* bare W(110) versus amorphous Si3N4 with 4.3 NH2 and 4.3 NH per nm², initial uptake of tetrakis(dimethylamido)hafnium with no inhibitor, precursor gas at 10 Pa: transition-state theory on r2SCAN+rVV10 (no better than guessing on published processes) (remark: this method missed its lab check on sticking probabilities; first steps on ideal surfaces, not a film's selectivity; one patch of a glass that a learned potential made; the slab has a lower form; this approach missed its lab check on selectivity; uptake on W(110) may be too high) log10[uptake rate on W(110) / uptake rate on Si3N4] at 150 °C 0.8, log10[uptake rate on W(110) / uptake rate on Si3N4] at 250 °C 2.3, log10[uptake rate on W(110) / uptake rate on Si3N4] at 350 °C 3.5